Calculated properties

When the ionizing collision of an electron with a free SF₄Br molecule producing SF₄ + Br⁺ + 2e is calculated with r²SCAN-D4//ωB97X-D3(BJ) (remark: not checked against measurements; a species has a lower, rearranged form; the neutral has a lower form), the thermochemical threshold at 0 K is 11.50 eV.
We ran CCSD(T)//ωB97X-D3(BJ) on the gas-phase dissociative ionization e⁻ + PEt2 → PEt + C2H5⁺ + 2 e⁻ (remark: not checked against measurements) and found that its thermochemical threshold at 0 K is 10.85 eV.